r²SCAN run on amorphous 2:2:1 indium-gallium-zinc oxide, In atom (neighbours O at 2.11, 2.12, 2.17, 2.34 and 2.39 Å; H at 1.89 Å; nearest metal Zn at 2.94 Å; 1.89 Å from the defect) at interstitial H (charge -1; as H on metal; nearest metals In at 1.9 Å, In at 2.0 Å, In at 2.2 Å, Zn at 2.9 Å and Ga at 3.2 Å) (remark: such values missed their lab check, which had only other elements; a learned potential made the glass; usually not the lowest form at this charge) finished: quadrupole coupling C_Q of ¹¹⁵In = -173 MHz, field-gradient asymmetry η = 0.60
r²SCAN run on amorphous In-Ga-Zn oxide (In:Ga:Zn = 10:1:1), In atom (bonded to 5 O; 3.96 Å from the defect) at interstitial H (charge -1; as H on metal; nearest metals Zn at 1.8 Å, In at 2.0 Å, In at 2.1 Å, Zn at 3.2 Å and In at 3.3 Å) (remark: such values missed their lab check, which had only other elements; a learned potential made the glass; usually not the lowest form at this charge) finished: quadrupole coupling C_Q of ¹¹⁵In = 237 MHz, field-gradient asymmetry η = 0.55